First-principles data

With r2SCAN+rVV10, we obtain for tetragonal BiSn<sub>4</sub>Te<sub>3</sub> in No. 139 a ΔE<sub>f</sub> of -0.17 eV per atom.

Calculations on monoclinic Ti<sub>4</sub>TaFe in No. 12 with r2SCAN yield a ΔE<sub>f</sub> of -0.01 eV per atom.

With r2SCAN, we obtain for orthorhombic Hf<sub>5</sub>ZrFe<sub>6</sub> in No. 65 a ΔE<sub>f</sub> of -0.11 eV per atom.

Calculations on tetragonal PdCuSn<sub>4</sub> in No. 140 with r2SCAN yield a ΔE<sub>f</sub> of -0.04 eV per atom.

Calculations on tetragonal Be(NO<sub>3</sub>)<sub>2</sub>·4H<sub>2</sub>O in No. 122 with r2SCAN+rVV10 yield a ΔE<sub>f</sub> of -1.02 eV per atom. As measured, Be(NO3)2(H2O)4 (phase not stated) has a formation enthalpy of -1936 kJ/mol.

With r2SCAN+U, we obtain for Ta3Mo(PO4)6 in R3 a ΔE<sub>f</sub> of -2.73 eV per atom.

Calculations on La3Cu4In2 in C2/m with r2SCAN yield a ΔE<sub>f</sub> of -0.33 eV per atom.

With r2SCAN, we obtain for tetragonal Mn<sub>2</sub>ZnGe in No. 123 a ΔE<sub>f</sub> of -0.13 eV per atom.

Calculations on NbV4Mo in F-43m with r2SCAN yield a ΔE<sub>f</sub> of -0.05 eV per atom.

With r2SCAN+rVV10, we obtain for La2(C3H2O6)3·6H2O in R32 a ΔE<sub>f</sub> of -1.36 eV per atom.

With r2SCAN, we obtain for triclinic Rb<sub>3</sub>Y(IO<sub>3</sub>)<sub>6</sub> in No. 2 a ΔE<sub>f</sub> of -1.04 eV per atom.

Calculations on rhombohedral BaPtSn<sub>2</sub> in No. 166 with r2SCAN yield a ΔE<sub>f</sub> of -0.80 eV per atom.

Calculations on Rb₄US₅ in I4/m, no. 87 with r2SCAN+rVV10 yield a ΔE<sub>f</sub> of -1.46 eV per atom.

With r2SCAN, we obtain for cubic Mo<sub>6</sub>Mn<sub>6</sub>C in No. 227 a ΔE<sub>f</sub> of 0.05 eV per atom.

With r2SCAN, we obtain for tetragonal Mn<sub>2</sub>FeIr<sub>9</sub> in No. 123 a ΔE<sub>f</sub> of -0.18 eV per atom.

With r2SCAN, we obtain for tetragonal LaCu<sub>4</sub>Al<sub>2</sub> in No. 139 a ΔE<sub>f</sub> of -0.32 eV per atom.

With r2SCAN, we obtain for tetragonal Pd<sub>3</sub>Ge in No. 140 a ΔE<sub>f</sub> of -0.42 eV per atom.

Calculations on tetragonal Sr<sub>5</sub>Mg<sub>4</sub>Zn in No. 123 with r2SCAN yield a ΔE<sub>f</sub> of -0.06 eV per atom.

Calculations on orthorhombic Pd<sub>5</sub>PtIn<sub>6</sub> in No. 65 with r2SCAN yield a ΔE<sub>f</sub> of -0.56 eV per atom.

Calculations on CoNiZnAl in F-43m with r2SCAN yield a ΔE<sub>f</sub> of -0.37 eV per atom.

With r2SCAN, we obtain for monoclinic Rb<sub>3</sub>Mg<sub>2</sub>PaO<sub>6</sub> in No. 12 a ΔE<sub>f</sub> of -2.62 eV per atom.

With r2SCAN+rVV10, we obtain for monoclinic CsHfSe<sub>2</sub>F in No. 11 a ΔE<sub>f</sub> of -2.26 eV per atom.

Calculations on orthorhombic LiRh<sub>2</sub>Zn<sub>3</sub> in No. 65 with r2SCAN yield a ΔE<sub>f</sub> of -0.46 eV per atom.

With r2SCAN+rVV10, we obtain for orthorhombic Ca<sub>2</sub>SnSe<sub>4</sub> in No. 55 a ΔE<sub>f</sub> of -1.48 eV per atom.

Calculations on monoclinic caesium thorate (Cs<sub>2</sub>ThO<sub>3</sub>) in No. 12 with r2SCAN yield a ΔE<sub>f</sub> of -2.69 eV per atom.

With r2SCAN, we obtain for tetragonal Zr<sub>6</sub>Sn<sub>2</sub>O in No. 128 a ΔE<sub>f</sub> of -0.93 eV per atom.

With r2SCAN, we obtain for orthorhombic La<sub>2</sub>Pd<sub>5</sub>Cu<sub>5</sub> in No. 47 a ΔE<sub>f</sub> of -0.50 eV per atom.

Calculations on orthorhombic CaAuScTe<sub>3</sub> in No. 63 with r2SCAN+rVV10 yield a ΔE<sub>f</sub> of -1.17 eV per atom.

Calculations on Pd6Au5Al in Cmmm with r2SCAN yield a ΔE<sub>f</sub> of -0.28 eV per atom.

With r2SCAN, we obtain for orthorhombic YGa<sub>2</sub>Al in No. 62 a ΔE<sub>f</sub> of -0.57 eV per atom.

With r2SCAN, we obtain for Y5Ru4Si14 in P21/c a ΔE<sub>f</sub> of -0.72 eV per atom.

Calculations on tetragonal SrAgHg<sub>2</sub>F<sub>8</sub> in No. 119 with r2SCAN yield a ΔE<sub>f</sub> of -2.13 eV per atom.